First-principles data

Task: estimate the HSE06-D3(BJ)//r2SCAN+rVV10 result for the reaction Ba* + 2 F* + Al(CH3)3(g) → Ba vacancy + BaF(CH3)(g) + AlF(CH3)2(g) at a top Ba atom (originally bonded to 7 F) on BaF2(111) (1.48 nm² cell) (remark: r2SCAN+rVV10 missed its lab check on which materials etch).
Answer: overall ΔE per removed atom 6.62 eV

Task: estimate the rev-vdW-DF2 with spin-orbit coupling result for AbA/CaC/BcB/CbC-stacked 4-layer MoS2 (stacking notation starts at the bottom, capitals mark anions) (remark: not checked against measurements).
Answer: energy of the valence band top at the Gamma point measured from the vacuum level above -5.498 eV, contribution of layer 1 from the bottom to the valence band maximum 20 %, contribution of layer 2 from the bottom to the valence band maximum 50 %, contribution of layer 3 from the bottom to the valence band maximum 26 %, contribution of layer 4 from the bottom to the valence band maximum 4 % and energy of the conduction band bottom at 0.53 of the Γ-to-K line with the top-side vacuum level set to zero -4.555 eV

Q: What does HSE06 on r2SCAN geometries give for a Ga atom (bonded to 5 O; 2.66 Å from the defect) at interstitial H (charge +1; as a hydroxyl; nearest metals Ga at 2.4 Å, Ga at 2.7 Å, In at 2.7 Å, Zn at 2.8 Å and Ga at 2.9 Å) in amorphous indium gallium zinc oxide with an atomic ratio of In:Ga:Zn = 2:3:1 (remark: such values missed their lab check; a learned potential made the glass)?
A: The nuclear quadrupole coupling constant C_Q of ⁷¹Ga is -23.4 MHz.

Q: What does ωB97X-D3(BJ) give for gaseous BCl(OMe)⁻ (singlet, anion of: chloro(methoxo)boron)?
A: The boron–chlorine distance is 1.969 Å, the boron–oxygen distance is 1.387 Å and the θ(Cl–B–O) is 102 deg.

Task: estimate the r2SCAN+rVV10 + SOC result for Na_B in free-standing monolayer h-BN (remark: the conduction band edge is a weakly bound state; such values missed their lab check).
Answer: transition level ε(0/+1) measured down from the CBM 5.70 eV, transition level ε(-1/0) measured down from the CBM 2.38 eV and transition level ε(-2/-1) measured down from the CBM 0.13 eV

Q: What does transition-state theory on HSE06-D3(BJ)//r2SCAN+rVV10 with a ωB97M-V cluster correction give for the etch step (*O)3SiF + HF(g) → (*O)2SiF2 + *OH (HF breaking the Si-O back bond) on (101)-oriented SiO2 in the alpha-cristobalite phase with 4.9 surface F atoms per nm² (cell area 1.63 nm²) (remark: r2SCAN+rVV10 missed its lab check on barriers)?
A: The decadic logarithm of the barrier-crossing frequency per vacant site in s⁻¹ from the gas at 1 Torr and 25 °C is -15.0, the decadic logarithm of the barrier-crossing frequency per vacant site in s⁻¹ from the gas at 1 Torr and 250 °C is -7.5, the decadic logarithm of the barrier-crossing frequency per vacant site in s⁻¹ from the gas at 1 Torr and 600 °C is -3.5 and the log10 of the elementary-step rate constant in s⁻¹ from the adsorbed state at T = 25 °C is -7.9.

Q: What does transition-state theory on rev-vdW-DF2//r2SCAN+rVV10 (no better than guessing on published processes) give for the initial uptake of Mo(CO)6 after the inhibitor benzotriazole (100 Pa; a full layer wherever it stays) on bare W(110) versus amorphous Si3N4 with 4.3 NH2 and 4.3 NH per nm² (precursor at 10 Pa) (remark: this method missed its lab check on sticking probabilities; first steps on ideal surfaces, not a film's selectivity; one patch of a glass that a learned potential made; the slab has a lower form; this approach missed its lab check on selectivity; uptake on W(110) is rough)?
A: The log10[uptake rate on W(110) / uptake rate on Si3N4] at 150 °C is 20.6.

Q: What does r2SCAN+rVV10 give for the etch step *MoBr2 + *Br → MoBr3(g) (the Mo is an adatom, and takes Br from the terrace) on Mo(110) with 3.6 Br/nm² on the terrace (1.12 nm² supercell) (remark: other bonds change too)?
A: The TS Bader partial charge on the reacting Br atom is -0.57 e.